Q: What does r²SCAN with a full core hole give for an O atom (neighbours Ga at 1.85 Å (which has 4 O), Zn at 2.03 Å (4 O), Zn at 2.07 Å (4 O), Zn at 2.09 Å (4 O)) in a-InGaZnO₄ obtained at a quenching rate of 3 K ps⁻¹ (defect-free quenched configuration #4, spectral broadening 1 eV, measured ZnO peak used as the energy calibration standard) (remark: not checked against measurements; a learned potential made the glass)?
A: The peak cross-section of the O K-edge absorption (1st of 2 peaks) is 1.28 Mb and the peak cross-section of the O K-edge absorption (2nd of 2 peaks) is 0.82 Mb.

Task: estimate the LAK with a full core hole on r²SCAN geometries result for an O atom (neighbours Ga at 1.84 Å (which has 4 O), In at 2.12 Å (5 O), In at 2.15 Å (6 O)) in amorphous oxide with a metal composition of In:Ga:Zn = 3:1:1 (defect-free quenched configuration #2, spectral broadening 1 eV, measured ZnO peak used as the energy calibration standard) (remark: not checked against measurements; a learned potential made the glass).
Answer: peak cross-section of the O K-edge absorption (1st of 4 peaks) 1.08 Mb, peak cross-section of the O K-edge absorption (2nd of 4 peaks) 0.78 Mb, peak cross-section of the O K-edge absorption (3rd of 4 peaks) 0.57 Mb and peak cross-section of the O K-edge absorption (4th of 4 peaks) 0.41 Mb

Task: estimate the LAK with a full core hole on r²SCAN geometries result for an O atom (neighbours In at 2.14 Å (which has 5 O), In at 2.18 Å (6 O), In at 2.29 Å (4 O), In at 2.34 Å (6 O); 2.76 Å from the defect) at an O vacancy (charge 0; the missing O was bonded to 3 In; nearest metals In at 1.7 Å, In at 2.0 Å, In at 2.1 Å, In at 3.7 Å and In at 3.7 Å) in non-crystalline In-Ga oxide of metal composition In:Ga = 3:1 (broadening of 1 eV, energy axis shifted so the ZnO peak matches experiment) (remark: not checked against measurements; a learned potential made the glass; the structure isn't a minimum in HSE06; it may ionize in a larger cell).
Answer: peak cross-section of the O K-edge absorption (1st of 3 peaks) 1.09 Mb, peak cross-section of the O K-edge absorption (2nd of 3 peaks) 0.79 Mb and peak cross-section of the O K-edge absorption (3rd of 3 peaks) 0.68 Mb

Q: What does r²SCAN with half a core hole give for an O atom (neighbours Zn at 1.95 Å (which has 4 O), Zn at 2.01 Å (4 O), Zn at 2.01 Å (3 O), In at 2.08 Å (5 O); 2.77 Å from the defect) at an O vacancy (charge 0; the missing O was bonded to 1 In and 3 Zn; nearest metals Zn at 1.6 Å, Zn at 1.8 Å, In at 1.9 Å, Zn at 3.1 Å and Zn at 3.2 Å) in non-crystalline In-Zn oxide of metal composition In:Zn = 1:3 (broadening of 1 eV, energy axis shifted so the ZnO peak matches experiment) (remark: not checked against measurements; a learned potential made the glass; it may ionize in a larger cell)?
A: The peak cross-section of the O K-edge absorption (1st of 3 peaks) is 0.85 Mb, the peak cross-section of the O K-edge absorption (2nd of 3 peaks) is 1.08 Mb and the peak cross-section of the O K-edge absorption (3rd of 3 peaks) is 0.58 Mb.

Q: What does LAK with a full core hole on r²SCAN geometries give for an O atom (neighbours In at 2.09 Å (which has 6 O), In at 2.10 Å (6 O), In at 2.13 Å (5 O)) in amorphous In-Ga oxide (In:Ga = 1:1) (defect-free, quenched sample 3, 1 eV broadening, energy scale calibrated to ZnO's measured peak) (remark: not checked against measurements; a learned potential made the glass)?
A: The peak cross-section of the O K-edge absorption (1st of 3 peaks) is 1.19 Mb, the peak cross-section of the O K-edge absorption (2nd of 3 peaks) is 0.81 Mb and the peak cross-section of the O K-edge absorption (3rd of 3 peaks) is 0.48 Mb.

Q: What does r²SCAN with a full core hole give for an O atom (neighbours Zn at 1.97 Å (which has 4 O), Zn at 2.06 Å (5 O), In at 2.09 Å (6 O)) in amorphous oxide with a metal composition of In:Ga:Zn = 5:1:6 (defect-free quenched configuration #3, spectral broadening 1 eV, measured ZnO peak used as the energy calibration standard) (remark: not checked against measurements; a learned potential made the glass)?
A: The peak cross-section of the O K-edge absorption (1st of 5 peaks) is 0.88 Mb, the peak cross-section of the O K-edge absorption (2nd of 5 peaks) is 0.96 Mb, the peak cross-section of the O K-edge absorption (3rd of 5 peaks) is 0.64 Mb, the peak cross-section of the O K-edge absorption (4th of 5 peaks) is 0.45 Mb and the peak cross-section of the O K-edge absorption (5th of 5 peaks) is 0.38 Mb.

Q: What does r²SCAN with a full core hole give for an O atom (neighbours In at 2.02 Å (which has 5 O), In at 2.03 Å (6 O), In at 2.06 Å (5 O)) in am-In₂O₃ (defect-free quenched configuration #2, spectral broadening 1 eV, measured ZnO peak used as the energy calibration standard) (remark: not checked against measurements; a learned potential made the glass)?
A: The peak cross-section of the O K-edge absorption (1st of 3 peaks) is 0.92 Mb, the peak cross-section of the O K-edge absorption (2nd of 3 peaks) is 0.75 Mb and the peak cross-section of the O K-edge absorption (3rd of 3 peaks) is 0.42 Mb.

Task: estimate the r²SCAN with a full core hole result for an O atom (neighbours In at 2.05 Å (which has 5 O), In at 2.08 Å (5 O), In at 2.20 Å (6 O); 2.98 Å from the defect) at an O vacancy (charge +2; the missing O was bonded to 1 In, 1 Ga and 2 Zn; nearest metals Zn at 2.0 Å, Zn at 2.3 Å, In at 2.6 Å, Ga at 2.6 Å and In at 3.3 Å) in amorphous In-Ga-Zn oxide (In:Ga:Zn = 3:1:2) (1 eV broadening, energy scale calibrated to ZnO's measured peak) (remark: not checked against measurements; a learned potential made the glass).
Answer: peak cross-section of the O K-edge absorption (1st of 5 peaks) 0.78 Mb, peak cross-section of the O K-edge absorption (2nd of 5 peaks) 0.80 Mb, peak cross-section of the O K-edge absorption (3rd of 5 peaks) 0.60 Mb, peak cross-section of the O K-edge absorption (4th of 5 peaks) 0.60 Mb and peak cross-section of the O K-edge absorption (5th of 5 peaks) 0.41 Mb

Task: estimate the r²SCAN with half a core hole result for an O atom (neighbours Zn at 1.97 Å (which has 4 O), Zn at 2.04 Å (5 O), In at 2.11 Å (5 O), In at 2.18 Å (6 O)) in amorphous In-Ga-Zn oxide (In:Ga:Zn = 2:1:2) (defect-free, quenched sample 4, 1 eV broadening, energy scale calibrated to ZnO's measured peak) (remark: not checked against measurements; a learned potential made the glass).
Answer: peak cross-section of the O K-edge absorption (1st of 2 peaks) 1.26 Mb and peak cross-section of the O K-edge absorption (2nd of 2 peaks) 1.01 Mb

Task: estimate the r²SCAN with a full core hole result for an O atom (neighbours Ga at 1.80 Å (which has 4 O), Zn at 1.96 Å (4 O), Zn at 1.96 Å (4 O)) in amorphous oxide with a metal composition of In:Ga:Zn = 1:1:2 (defect-free quenched configuration #2, spectral broadening 1 eV, measured ZnO peak used as the energy calibration standard) (remark: not checked against measurements; a learned potential made the glass).
Answer: peak cross-section of the O K-edge absorption (1st of 3 peaks) 1.10 Mb, peak cross-section of the O K-edge absorption (2nd of 3 peaks) 0.99 Mb and peak cross-section of the O K-edge absorption (3rd of 3 peaks) 0.47 Mb

Task: estimate the r²SCAN with half a core hole result for an O atom (neighbours Ga at 1.91 Å (which has 4 O), Ga at 1.95 Å (5 O), Zn at 2.20 Å (5 O), In at 2.33 Å (6 O)) in amorphous oxide with a metal composition of In:Ga:Zn = 1:3:2 (defect-free quenched configuration #1, spectral broadening 1 eV, measured ZnO peak used as the energy calibration standard) (remark: not checked against measurements; a learned potential made the glass).
Answer: peak cross-section of the O K-edge absorption (1st of 4 peaks) 1.02 Mb, peak cross-section of the O K-edge absorption (2nd of 4 peaks) 1.43 Mb, peak cross-section of the O K-edge absorption (3rd of 4 peaks) 0.81 Mb and peak cross-section of the O K-edge absorption (4th of 4 peaks) 0.38 Mb

Q: What does r²SCAN with half a core hole give for an O atom (neighbours In at 2.10 Å (which has 5 O), In at 2.12 Å (5 O), In at 2.12 Å (5 O), In at 2.52 Å (6 O); 2.74 Å from the defect) at an O vacancy (charge +2; the missing O was bonded to 3 In and 1 Zn; nearest metals In at 2.3 Å, In at 2.4 Å, In at 2.4 Å, Zn at 2.7 Å and Ga at 3.6 Å) in amorphous oxide with a metal composition of In:Ga:Zn = 4:1:1 (broadening of 1 eV, energy axis shifted so the ZnO peak matches experiment) (remark: not checked against measurements; a learned potential made the glass; includes a lasting rearrangement of the glass)?
A: The peak cross-section of the O K-edge absorption (1st of 3 peaks) is 1.11 Mb, the peak cross-section of the O K-edge absorption (2nd of 3 peaks) is 0.72 Mb and the peak cross-section of the O K-edge absorption (3rd of 3 peaks) is 0.69 Mb.